{"formula": "Si etch reaction in which HF₂⁻(aq) accompanied by NH₄⁺(aq) cleaves the Si-Si bond of the model cluster Si(SiH₃)F₂-SiH₃", "case": "1 M pre-complexed etchant, +3 explicit H2O, associative route", "xc": "ωB97M-V/SMD//B3LYP-D4", "remark": "this method missed its lab check; rough, as its top isn't a saddle; B3LYP-D4 and ωB97M-V disagree, so the saddle may be misplaced", "continuum solvation term of the activation Gibbs energy ΔG‡ at 25 °C [kJ mol⁻¹]": -33.5, "contribution of the zero-point energy change to the free energy of activation at 25 °C [kJ mol⁻¹]": 4.4, "finite-temperature enthalpy correction to the Gibbs free energy barrier (without ZPVE) at 25 °C [kJ mol⁻¹]": -0.2, "entropy correction (-TΔS) to the Gibbs activation energy at 25 °C [kJ mol⁻¹]": 53.2}